First-principles data

ordered Mg$_{0.5}$Hg$_{0.25}$Zn$_{0.25}$Se$_{0.25}$Te$_{0.75}$ (space group Cm) | DFT-LDA | electron effective mass m* 0.05 m₀
SrMg$_{5}$P$_{4}$ (space group P$\bar{3}$m1) | GGA-PBEsol | electron effective mass m* 0.47 m₀
ordered AlP$_{0.25}$As$_{0.5}$Sb$_{0.25}$ (space group I$\bar{4}$) | GGA-PBEsol (remark: doubtful) | electron effective mass m* 0.28 m₀
AcCuF$_{6}$ (space group C2/m) | r²SCAN+rVV10 (remark: doubtful) | electron effective mass m* 2.89 m₀
MgCdZnTeSe$_{2}$ (space group Pm) | r²SCAN+rVV10 | electron effective mass m* 0.14 m₀
ZrSn$_{3}$S$_{5}$Se$_{3}$ (space group R3m) | optB88-vdW (remark: doubtful: the gap is so narrow that the bands may be inverted) | electron effective mass m* 0.23 m₀
YAl$_{2}$ScO$_{6}$ (space group P1) | optB88-vdW | electron effective mass m* 0.54 m₀
Mg$_{3}$HfZrTiN$_{6}$ (space group C2) | r2SCAN meta-GGA (remark: doubtful) | electron effective mass m* 0.42 m₀
ordered ZnS$_{0.4}$Te$_{0.6}$ (space group Imm2) | optB88-vdW | electron effective mass m* 0.10 m₀
ordered Cs$_{0.75}$K$_{0.25}$HO (space group P1) | r²SCAN+D3(BJ) | electron effective mass m* 0.40 m₀
SrCa$_{4}$CdS$_{6}$ (space group C2/m) | GGA-PBEsol (remark: doubtful) | electron effective mass m* 0.45 m₀
BaN$_{6}$ (barium azide) (space group Fddd) | GGA-PBEsol | electron effective mass m* 0.80 m₀
Cu$_{2}$CdGeTeSSe$_{2}$ (space group Cm) | HSE06 hybrid DFT | electron effective mass m* 0.11 m₀
BaHfPb$_{2}$O$_{6}$ (space group P4mm) | r2SCAN meta-GGA | electron effective mass m* 0.22 m₀
Li$_{2}$SrS$_{2}$ (space group P$\bar{3}$m1) | mBEEF | electron effective mass m* 0.68 m₀
Y$_{2}$Sc$_{2}$AlN$_{5}$ (space group Immm) | HLE16 (remark: doubtful) | electron effective mass m* 0.39 m₀
AuS$_{2}$Cl (space group C222$_{1}$) | r²SCAN+D4 | electron effective mass m* 1.05 m₀
BaAl$_{2}$SnO$_{6}$ (space group R$\bar{3}$) | GGA-PBEsol | electron effective mass m* 0.42 m₀
LaAuSO$_{2}$ (space group P2$_{1}$) | GGA-PBEsol | electron effective mass m* 0.90 m₀
Ra$_{2}$ZnWO$_{6}$ (space group Fm$\bar{3}$m) | GGA-PBEsol | electron effective mass m* 1.37 m₀
GaAl2N3 (space group I-4m2), -2% biaxial strain in the (001) plane | MS2 | electron effective mass m* 0.38 m₀
ordered HfSnSe$_{2.5}$S$_{1.5}$ (space group Cm) | rVV10 (remark: doubtful) | electron effective mass m* 0.46 m₀
Ag$_{4}$TiS$_{4}$ (space group I$\bar{4}$2m) | r2SCAN meta-GGA | electron effective mass m* 1.23 m₀
Sr$_{2}$HgO$_{2}$Cl$_{2}$ (space group C2/m) | r2SCAN meta-GGA | electron effective mass m* 0.58 m₀
Li$_{4}$PbSb$_{2}$ (space group R$\bar{3}$m) | GGA-PBEsol (remark: doubtful) | electron effective mass m* 0.21 m₀
BeCd$_{4}$Se$_{5}$ (space group I$\bar{4}$) | r2SCAN meta-GGA | electron effective mass m* 0.13 m₀
Cs$_{2}$KCu$_{3}$As$_{2}$ (space group R$\bar{3}$m) | GGA-PBEsol (remark: doubtful) | electron effective mass m* 0.54 m₀
Mg$_{6}$Se$_{2}$TeS$_{3}$ (space group P1) | r2SCAN meta-GGA | electron effective mass m* 0.24 m₀
CaAl2SnO6 (space group R3) | r2SCAN meta-GGA | electron effective mass m* 0.41 m₀
B$_{5}$P$_{2}$As$_{2}$Sb (space group Imm2) | r2SCAN meta-GGA | electron effective mass m* 0.30 m₀
Cu$_{2}$GaBTe$_{2}$Se$_{2}$ (space group C2) | TASK | electron effective mass m* 0.26 m₀
CaAg$_{2}$SiS$_{4}$ (space group I$\bar{4}$2m) | vdW-DF-C09 (remark: doubtful: it relaxed to a cell whose proportions differ from the given one's by over 8%) | electron effective mass m* 0.25 m₀